Calculated properties

Calculations on YB2C2(101) surface [P4/mbm] (film 8.8 angstroms in thickness) with r²SCAN yield a density of states within about 0.2 eV of the Fermi level of 0.187 states/eV per atom. Calculations on YInN2 [P4/mmm] with vdW-DF-cx (remark: doubtful) yield a density of states within about 0.2 eV of the Fermi level of 0.042 states/eV per atom. Calculations on neutral H in an interstitial position (H_i) in wurtzite CdSe (36-atom supercell, Se-rich conditions) with MACE-MPA-0 (machine-learned potential) yield a defect formation energy of 1.14 eV. Calculations on a substitutional Mg impurity at the Li site (Mg_Li) (next to 4 As, 4 Fe and 1 P) in Li2Fe2PAs [P4mm] (doped with 25% magnesium) with GGA-PBE yield a density of states within about 0.4 eV of the Fermi level of 0.492 states/eV per atom. Calculations on GeSiC [C2/m] with GGA-PBEsol yield a density of states within about 0.4 eV of the Fermi level of 0.091 states/eV per atom. Calculations on Hf2NiCu(010) surface [Amm2] (film 6.4 angstroms in thickness) with GGA-PBEsol yield a mean distance to the nearest neighbour of 2.530 Å, a distance between the film's outermost nuclei of 4.948 Å and a shortest distance between two atoms of 2.468 Å. Calculations on the (10-10) surface of wurtzite MgTe [P63mc] (4.0 Å film) with r²SCAN yield an ionization potential of 6.06 eV. With PBE+D3(BJ), we obtain for a neutral Mo interstitial (Mo_i) in TaMo3S6Se2 [Pm] (calculated in a cell of 24 atoms) (remark: doubtful: the cells may differ in a second way, such as a distortion that only some of them made, so their differences needn't come from the stated change) a largest shift of a host atom of 2.983 Å.